{"compound": "L12 SnPt3", "system": "Ag substitutional on Sn, 1 of 8 replaced", "method": "r2SCAN", "ΔE_sub [eV]": 1.49}
{"compound": "Sc6S5", "space_group": "C2/m", "method": "r2SCAN+SOC", "volume per atom [Å³ per atom]": 18.7}
{"compound": "Ga13N2", "space_group": "R-3m, no. 166", "method": "PET-OMat-S (machine-learned potential)", "elastic constant C44 [GPa]": 23.32, "highest phonon frequency at q = 0 for the cell used in the calculation [cm^-1]": 597.8, "VRH Poisson's ratio": 0.267, "aggregate compressional wave velocity VP [km/s]": 4.289, "transverse elastic wave velocity in the polycrystal [km/s]": 2.419, "Debye characteristic temperature from elastic data [K]": 292.8}
{"compound": "rutile MgF2", "space_group": "P42/mnm", "system": "(110) surface, 13.1 Å film", "method": "r2SCAN+D4", "surface energy [J/m2]": 0.85}
{"compound": "Sc2AgGa2", "space_group": "P4/mbm", "system": "neutral H interstitial, 30-atom cell, from the pure elements", "method": "r2SCAN+D3(BJ)", "energy of formation [eV]": -0.46}
{"compound": "ZnHg4Se2Te3", "space_group": "Cm, no. 8", "system": "neutral Te vacancy (site 3 of 3), 30-site supercell", "method": "M08-HX", "theoretical largest spacing between adjacent energy levels near the Fermi level [eV]": 2.445, "theoretical energy gap between occupied and unoccupied states [eV]": 2.445}
{"compound": "In2YBa", "space_group": "P4/mmm, no. 123", "system": "Ca substitutional on Ba, 1 of 8 replaced", "method": "r2SCAN", "lattice parameter a [Å]": 3.970, "lattice constant c [Å]": 8.006, "doped-site bond distance d_avg, averaged over the 14 nearest neighbours [Å]": 3.758, "atomic volume change ΔΩ/Ω0 [%]": -1.493}
{"compound": "Ta2S3", "space_group": "P6322, no. 182", "system": "Sb substitutional on Ta (site 1 of 3), 1 of 24 replaced", "method": "r2SCAN", "ΔE_sub [eV]": 4.35}
{"compound": "Pd2MoGe3", "space_group": "Pmc21, no. 26", "method": "r2SCAN", "volume per atom [Å³ per atom]": 15.8}
{"compound": "Co2N", "space_group": "Pbcn, no. 60", "method": "r2SCAN", "mean density of states in a window of roughly ±0.4 eV centred on EF [states/eV per atom]": 0.919}
{"compound": "RuMgAs", "space_group": "Pnma, no. 62", "system": "neutral O interstitial defect, relative to the pure elements, supercell of 24 atoms", "method": "r2SCAN", "energy of formation [eV]": -1.75}
{"compound": "Ba2MgRuO6", "space_group": "Fm-3m", "system": "Mn substituting for Ru, 1 in 4", "method": "PBEsol", "remark": "not the ground state", "ΔE_sub [eV]": -0.96}